Computed values

Compound	Symmetry	System	Functional	Result
AgMg4V3O12	I-42d	temperature: 300	Boltzmann equation in PET-MAD, on a structure that the potential relaxed and DFT didn't	mean lattice thermal conductivity at 300 K by the Boltzmann equation in a learned potential 3.02 W/(m K); lattice thermal conductivity in its best direction at 300 K by the Boltzmann equation in a learned potential 3.35 W/(m K); lattice thermal conductivity in its worst direction at 300 K by the Boltzmann equation in a learned potential 2.35 W/(m K); ratio of the best direction's lattice thermal conductivity to the worst's at 300 K by the Boltzmann equation in a learned potential 1.43; mean lattice thermal conductivity with one isotope of each element at 300 K by the Boltzmann equation in a learned potential 3.03 W/(m K); mean width of the phonons, as a share of their frequency, at 300 K by the Boltzmann equation in a learned potential 2.37 %
MgAg2SiPo4	I-4	temperature: 300	Boltzmann equation in PET-MAD, on a structure that the potential relaxed and DFT didn't	mean lattice thermal conductivity at 300 K by the Boltzmann equation in a learned potential 1.26 W/(m K); lattice thermal conductivity in its best direction at 300 K by the Boltzmann equation in a learned potential 1.31 W/(m K); lattice thermal conductivity in its worst direction at 300 K by the Boltzmann equation in a learned potential 1.23 W/(m K); ratio of the best direction's lattice thermal conductivity to the worst's at 300 K by the Boltzmann equation in a learned potential 1.06; mean lattice thermal conductivity with one isotope of each element at 300 K by the Boltzmann equation in a learned potential 1.27 W/(m K); mean width of the phonons, as a share of their frequency, at 300 K by the Boltzmann equation in a learned potential 2.45 %
Mg2TeSe	P-4m2	temperature: 300	Boltzmann equation in PET-MAD, on a structure that the potential relaxed and DFT didn't	mean lattice thermal conductivity at 300 K by the Boltzmann equation in a learned potential 14.65 W/(m K); lattice thermal conductivity in its best direction at 300 K by the Boltzmann equation in a learned potential 15.37 W/(m K); lattice thermal conductivity in its worst direction at 300 K by the Boltzmann equation in a learned potential 13.23 W/(m K); ratio of the best direction's lattice thermal conductivity to the worst's at 300 K by the Boltzmann equation in a learned potential 1.16; mean lattice thermal conductivity with one isotope of each element at 300 K by the Boltzmann equation in a learned potential 15.66 W/(m K); mean width of the phonons, as a share of their frequency, at 300 K by the Boltzmann equation in a learned potential 0.61 %
HgNiO2	R-3m	temperature: 300	Boltzmann equation in PET-OMat, on a structure that the potential relaxed and DFT didn't	mean lattice thermal conductivity at 300 K by the Boltzmann equation in a learned potential 18.71 W/(m K); lattice thermal conductivity in its best direction at 300 K by the Boltzmann equation in a learned potential 28.23 W/(m K); lattice thermal conductivity in its worst direction at 300 K by the Boltzmann equation in a learned potential 13.95 W/(m K); ratio of the best direction's lattice thermal conductivity to the worst's at 300 K by the Boltzmann equation in a learned potential 2.02; mean lattice thermal conductivity with one isotope of each element at 300 K by the Boltzmann equation in a learned potential 19.15 W/(m K); mean width of the phonons, as a share of their frequency, at 300 K by the Boltzmann equation in a learned potential 1.61 %
Cu2MgPtO4	P2/c	temperature: 300	Boltzmann equation in PET-MAD, on a structure that the potential relaxed and DFT didn't	mean lattice thermal conductivity at 300 K by the Boltzmann equation in a learned potential 23.02 W/(m K); lattice thermal conductivity in its best direction at 300 K by the Boltzmann equation in a learned potential 33.18 W/(m K); lattice thermal conductivity in its worst direction at 300 K by the Boltzmann equation in a learned potential 15.09 W/(m K); ratio of the best direction's lattice thermal conductivity to the worst's at 300 K by the Boltzmann equation in a learned potential 2.20; mean lattice thermal conductivity with one isotope of each element at 300 K by the Boltzmann equation in a learned potential 23.65 W/(m K); mean width of the phonons, as a share of their frequency, at 300 K by the Boltzmann equation in a learned potential 0.91 %
NaAlSi7P2	R3m	temperature: 300	Boltzmann equation in PET-MAD, on a structure that the potential relaxed and DFT didn't	mean lattice thermal conductivity at 300 K by the Boltzmann equation in a learned potential 13.07 W/(m K); lattice thermal conductivity in its best direction at 300 K by the Boltzmann equation in a learned potential 18.74 W/(m K); lattice thermal conductivity in its worst direction at 300 K by the Boltzmann equation in a learned potential 1.73 W/(m K); ratio of the best direction's lattice thermal conductivity to the worst's at 300 K by the Boltzmann equation in a learned potential 10.84; mean lattice thermal conductivity with one isotope of each element at 300 K by the Boltzmann equation in a learned potential 13.30 W/(m K); mean width of the phonons, as a share of their frequency, at 300 K by the Boltzmann equation in a learned potential 0.73 %
NaHgCdInTe4	I-4	temperature: 300	Boltzmann equation in PET-MAD, on a structure that the potential relaxed and DFT didn't	mean lattice thermal conductivity at 300 K by the Boltzmann equation in a learned potential 0.83 W/(m K); lattice thermal conductivity in its best direction at 300 K by the Boltzmann equation in a learned potential 0.90 W/(m K); lattice thermal conductivity in its worst direction at 300 K by the Boltzmann equation in a learned potential 0.70 W/(m K); ratio of the best direction's lattice thermal conductivity to the worst's at 300 K by the Boltzmann equation in a learned potential 1.28; mean lattice thermal conductivity with one isotope of each element at 300 K by the Boltzmann equation in a learned potential 0.84 W/(m K); mean width of the phonons, as a share of their frequency, at 300 K by the Boltzmann equation in a learned potential 3.80 %
Cs2Pb2O3	I2_13	temperature: 300	Boltzmann equation in PET-MAD, on a structure that the potential relaxed and DFT didn't	mean lattice thermal conductivity at 300 K by the Boltzmann equation in a learned potential 0.94 W/(m K); lattice thermal conductivity in its best direction at 300 K by the Boltzmann equation in a learned potential 0.94 W/(m K); lattice thermal conductivity in its worst direction at 300 K by the Boltzmann equation in a learned potential 0.94 W/(m K); ratio of the best direction's lattice thermal conductivity to the worst's at 300 K by the Boltzmann equation in a learned potential 1.00; mean lattice thermal conductivity with one isotope of each element at 300 K by the Boltzmann equation in a learned potential 0.94 W/(m K); mean width of the phonons, as a share of their frequency, at 300 K by the Boltzmann equation in a learned potential 5.88 %
MoTe2	P63/mmc	temperature: 300	Boltzmann equation in PET-MAD, on a structure that the potential relaxed and DFT didn't	mean lattice thermal conductivity at 300 K by the Boltzmann equation in a learned potential 24.13 W/(m K); mean lattice thermal conductivity with one isotope of each element at 300 K by the Boltzmann equation in a learned potential 25.77 W/(m K); mean width of the phonons, as a share of their frequency, at 300 K by the Boltzmann equation in a learned potential 0.52 %; share of the lattice thermal conductivity that is tunnelling between modes at 300 K by the Boltzmann equation in a learned potential 0.08 %; share of the heat-carrying phonons' scattering that is by four-phonon collisions at 300 K by the Boltzmann equation in a learned potential 4.4 %; free path beyond which half of the heat is carried at 300 K by the Boltzmann equation in a learned potential 140.4 nm
Na2MgSi	P63/mmc	temperature: 300	Boltzmann equation in PET-MAD, on a structure that the potential relaxed and DFT didn't	mean lattice thermal conductivity at 300 K by the Boltzmann equation in a learned potential 3.85 W/(m K); lattice thermal conductivity in its best direction at 300 K by the Boltzmann equation in a learned potential 4.21 W/(m K); lattice thermal conductivity in its worst direction at 300 K by the Boltzmann equation in a learned potential 3.14 W/(m K); ratio of the best direction's lattice thermal conductivity to the worst's at 300 K by the Boltzmann equation in a learned potential 1.34; mean lattice thermal conductivity with one isotope of each element at 300 K by the Boltzmann equation in a learned potential 3.89 W/(m K); mean width of the phonons, as a share of their frequency, at 300 K by the Boltzmann equation in a learned potential 2.18 %
BaHgS2	Pnma	temperature: 300	Boltzmann equation in PET-OMat, on a structure that the potential relaxed and DFT didn't	mean lattice thermal conductivity at 300 K by the Boltzmann equation in a learned potential 0.76 W/(m K); lattice thermal conductivity in its best direction at 300 K by the Boltzmann equation in a learned potential 1.29 W/(m K); lattice thermal conductivity in its worst direction at 300 K by the Boltzmann equation in a learned potential 0.46 W/(m K); ratio of the best direction's lattice thermal conductivity to the worst's at 300 K by the Boltzmann equation in a learned potential 2.78; mean lattice thermal conductivity with one isotope of each element at 300 K by the Boltzmann equation in a learned potential 0.76 W/(m K); mean width of the phonons, as a share of their frequency, at 300 K by the Boltzmann equation in a learned potential 6.91 %
Zr2Nb3Co4CuSn5	I-4m2	temperature: 300	Boltzmann equation in PET-MAD, on a structure that the potential relaxed and DFT didn't	mean lattice thermal conductivity at 300 K by the Boltzmann equation in a learned potential 11.88 W/(m K); lattice thermal conductivity in its best direction at 300 K by the Boltzmann equation in a learned potential 14.36 W/(m K); lattice thermal conductivity in its worst direction at 300 K by the Boltzmann equation in a learned potential 6.91 W/(m K); ratio of the best direction's lattice thermal conductivity to the worst's at 300 K by the Boltzmann equation in a learned potential 2.08; mean lattice thermal conductivity with one isotope of each element at 300 K by the Boltzmann equation in a learned potential 12.18 W/(m K); mean width of the phonons, as a share of their frequency, at 300 K by the Boltzmann equation in a learned potential 0.66 %
Li3Nb3MoRu4Ge4	R3m	temperature: 300	Boltzmann equation in PET-MAD, on a structure that the potential relaxed and DFT didn't	mean lattice thermal conductivity at 300 K by the Boltzmann equation in a learned potential 15.11 W/(m K); lattice thermal conductivity in its best direction at 300 K by the Boltzmann equation in a learned potential 16.30 W/(m K); lattice thermal conductivity in its worst direction at 300 K by the Boltzmann equation in a learned potential 14.52 W/(m K); ratio of the best direction's lattice thermal conductivity to the worst's at 300 K by the Boltzmann equation in a learned potential 1.12; mean lattice thermal conductivity with one isotope of each element at 300 K by the Boltzmann equation in a learned potential 16.20 W/(m K); mean width of the phonons, as a share of their frequency, at 300 K by the Boltzmann equation in a learned potential 0.70 %
Na2AgAuO4	P2/m	temperature: 300	Boltzmann equation in PET-MAD, on a structure that the potential relaxed and DFT didn't	mean lattice thermal conductivity at 300 K by the Boltzmann equation in a learned potential 13.50 W/(m K); lattice thermal conductivity in its best direction at 300 K by the Boltzmann equation in a learned potential 32.61 W/(m K); lattice thermal conductivity in its worst direction at 300 K by the Boltzmann equation in a learned potential 2.84 W/(m K); ratio of the best direction's lattice thermal conductivity to the worst's at 300 K by the Boltzmann equation in a learned potential 11.50; mean lattice thermal conductivity with one isotope of each element at 300 K by the Boltzmann equation in a learned potential 13.55 W/(m K); mean width of the phonons, as a share of their frequency, at 300 K by the Boltzmann equation in a learned potential 2.57 %
Ag2Y3CuTe6	P31m	temperature: 300	Boltzmann equation in PET-MAD, on a structure that the potential relaxed and DFT didn't	mean lattice thermal conductivity at 300 K by the Boltzmann equation in a learned potential 1.22 W/(m K); lattice thermal conductivity in its best direction at 300 K by the Boltzmann equation in a learned potential 1.42 W/(m K); lattice thermal conductivity in its worst direction at 300 K by the Boltzmann equation in a learned potential 0.82 W/(m K); ratio of the best direction's lattice thermal conductivity to the worst's at 300 K by the Boltzmann equation in a learned potential 1.73; mean lattice thermal conductivity with one isotope of each element at 300 K by the Boltzmann equation in a learned potential 1.22 W/(m K); mean width of the phonons, as a share of their frequency, at 300 K by the Boltzmann equation in a learned potential 3.79 %
Be2SiS4	I-42m	temperature: 300	Boltzmann equation in PET-MAD, on a structure that the potential relaxed and DFT didn't	mean lattice thermal conductivity at 300 K by the Boltzmann equation in a learned potential 37.36 W/(m K); lattice thermal conductivity in its best direction at 300 K by the Boltzmann equation in a learned potential 47.53 W/(m K); lattice thermal conductivity in its worst direction at 300 K by the Boltzmann equation in a learned potential 32.27 W/(m K); ratio of the best direction's lattice thermal conductivity to the worst's at 300 K by the Boltzmann equation in a learned potential 1.47; mean lattice thermal conductivity with one isotope of each element at 300 K by the Boltzmann equation in a learned potential 38.71 W/(m K); mean width of the phonons, as a share of their frequency, at 300 K by the Boltzmann equation in a learned potential 0.42 %